## polar orthorhombic hafnium oxide (Pca2₁), Mg interstitial
r2SCAN with HSE06 band edges results
remark: further charges may be stable
number of unpaired electrons in the +2 charge state: 0.00
number of unpaired electrons in the +1 charge state: 1

## wurtzite aluminum arsenide, Al-site Si
r2SCAN with HSE06 band edges results
zero-phonon transition energy for hole capture by the q = 0 defect: 2.04 eV
lattice reorganization energy λ (h⁺ capture, initial q = 0): 0.15 eV
average phonon energy ⟨ħω⟩ for hole trapping at a defect of charge 0: 33 meV
S (Huang–Rhys, lower bound) for h⁺ capture at q = 0: 4.6
classical barrier for nonradiative hole capture in charge state 0: 5.83 eV
emission peak energy for radiative hole capture in charge state 0: 1.89 eV